Computed values

PBEsol on HSE06 geometries run on wurtzite AlN [P6_3mc, no. 186], pair made of substitutional oxygen on the nitrogen site and substitutional silicon on the aluminum site, charge +1, spin 1/2, about Cs symmetry, nucleus: N with 1 Si at 1.78 Å and 3 Al at 1.91 to 1.95 Å, 1.78 Å from the atom with the most spin (remark: this charge is never the stable one) finished: isotropic ¹⁴N hfcc = 28.2 MHz, nitrogen-14 anisotropic hyperfine parameter (A∥ − a)/2 = 3.42 MHz, C_Q(¹⁴N) = 0.92 MHz, N↑ − N↓ in the atom's Voronoi cell = 0.078 electrons
DD-PBE0 on HSE06 geometries run on wurtzite GaN, substitutional palladium on the gallium site, charge 0, spin 3/2, about C3v symmetry, nucleus: N with 4 Ga at 1.94 to 1.95 Å, 4.92 Å from the atom with the most spin, mean of 3 alike finished: isotropic ¹⁴N hfcc = 0.94 MHz, nitrogen-14 anisotropic hyperfine parameter (A∥ − a)/2 = 0.29 MHz, C_Q(¹⁴N) = 0.07 MHz, N↑ − N↓ in the atom's Voronoi cell = 0.014 electrons
HSE06 hybrid DFT run on BN [F-43m, no. 216], pair made of substitutional silicon on the boron site and interstitial hydrogen, charge +1, spin 1/2, about C3v symmetry, nucleus: N with 4 B at 1.56 to 1.60 Å and 1 H at 1.79 Å, 1.79 Å from the atom with the most spin, mean of 3 alike (remark: this charge is never the stable one) finished: isotropic ¹⁴N hfcc = 18.3 MHz, nitrogen-14 anisotropic hyperfine parameter (A∥ − a)/2 = 3.33 MHz, C_Q(¹⁴N) = -0.41 MHz, quadrupolar asymmetry parameter η_Q = 0.74, N↑ − N↓ in the atom's Voronoi cell = 0.054 electrons, l = 0 projected spin population in the atom's PAW sphere = 0.007 electrons
HSE06 hybrid DFT run on β-Si3N4 [P6_3/m, no. 176], substitutional silver on the silicon site, charge -1, spin 1, about Cs symmetry, nucleus: N with 2 Si at 1.64 to 1.66 Å and 1 Ag at 2.02 Å, 2.02 Å from the atom with the most spin, mean of 2 alike finished: isotropic ¹⁴N hfcc = 6.30 MHz, nitrogen-14 anisotropic hyperfine parameter (A∥ − a)/2 = 2.74 MHz, C_Q(¹⁴N) = -1.63 MHz, quadrupolar asymmetry parameter η_Q = 0.54, N↑ − N↓ in the atom's Voronoi cell = 0.170 electrons, l = 0 projected spin population in the atom's PAW sphere = 0.006 electrons
PBEsol on HSE06 geometries run on A-type La2O3, pair made of substitutional germanium on the lanthanum site and substitutional nitrogen on the oxygen site, charge +3, spin 1/2, on the O site with 4 La at a mean 2.39 Å, about C1 symmetry, nucleus: N with 1 O at 1.35 Å, 1 Ge at 1.91 Å and 2 La at 2.71 to 2.86 Å, part of the defect and with the most spin finished: isotropic ¹⁴N hfcc = 17.4 MHz, nitrogen-14 anisotropic hyperfine parameter (A∥ − a)/2 = 28.9 MHz, N↑ − N↓ in the atom's Voronoi cell = 0.573 electrons
PBEsol on HSE06 geometries run on sinoite (Si2N2O), substitutional vanadium on the silicon site, charge -2, spin 3/2, about C1 symmetry, nucleus: N with 2 Si at 1.65 Å and 1 V at 2.05 Å, 2.05 Å from the atom with the most spin finished: isotropic ¹⁴N hfcc = -3.04 MHz, nitrogen-14 anisotropic hyperfine parameter (A∥ − a)/2 = 0.35 MHz, C_Q(¹⁴N) = 1.05 MHz, N↑ − N↓ in the atom's Voronoi cell = 0.062 electrons